Simulation summary

Task: estimate the PBE+D3(BJ) result for ordered Sn0.25Si0.75O2 (space group Fmm2, no. 42) (remark: doubtful: it includes the strain energy of another functional's geometry).
Answer: heat of formation -2.29 eV/atom

Task: estimate the SevenNet-0 (machine-learned potential) result for cubic perovskite barium metaplumbate.
Answer: heat of formation -1.73 eV/atom

Task: estimate the MACE-MPA-0+D3(BJ) (machine-learned potential) result for AsGa2N3 (space group Imm2) (remark: doubtful: it relaxed to a cell whose proportions differ from the given one's by over 8%).
Answer: heat of formation -0.02 eV/atom

Task: estimate the GGA-PBEsol result for HfSnGeSiSe8 (space group P2).
Answer: heat of formation -0.39 eV/atom